Task: estimate the HSE06 hybrid DFT result for a W–Sn defect pair (WHf–SnHf) in monoclinic hafnium oxide [No. 14] (charge 0, spin 1, about C1 symmetry, nucleus: O with 1 W at 2.13 Å and 3 Hf at 2.14 to 2.26 Å, 2.13 Å from the atom with the most spin).
Answer: ¹⁷O A_iso -0.20 MHz, A_dip(¹⁷O) (A∥ = A_iso + 2A_dip) -2.63 MHz, CQ(¹⁷O) -1.95 MHz, asymmetry parameter of the electric-field-gradient (EFG) tensor 0.31, net unpaired spin inside the atomic Voronoi polyhedron 0.059 electrons and Np↑ − Np↓ in the atom's PAW sphere 0.014 electrons

Q: What does HSE06 hybrid DFT give for S on O's site next to Sn on Si's site in alpha-quartz SiO2 [P3221] (charge +3, spin 1/2, about C1 symmetry, nucleus: O with 2 Si at 1.61 to 1.62 Å, 2.97 Å from the atom with the most spin)?
A: The Np↑ − Np↓ in the atom's PAW sphere is 0.017 electrons.

Task: estimate the RPBE//r2SCAN+rVV10 result for the removal of one surface atom as SiI2(g) on I-covered Si(100) at 8.5 I atoms/nm², starting from the clean p(2×2) buckled-dimer surface (1.18 nm² surface cell) (remark: not checked against measurements; a rebuilt layer, which a real surface needn't reach; an upper bound).
Answer: minimum removal energy over the sites sampled, any ligands coming from the surface -0.58 eV

Q: What does RPBE on r2SCAN geometries give for one impact of a neutral 15 eV Ar atom on molybdenum (110) with 0.5 monolayer of adsorbed oxygen in threefold hollow sites, forming a (2×1) superstructure (normal incidence, aimed 0.1 Å from the highest Mo atom, on a line passing 1.77 Å from O 1.1 Å above the top and 1.78 Å from O 1.1 Å above the top, slab at 0 K, at the moment of greatest force on the projectile) (remark: not checked against measurements; one trajectory, not a mean)?
A: The E_pot − E_pot(slab at rest, projectile at ∞) is 11.20 eV.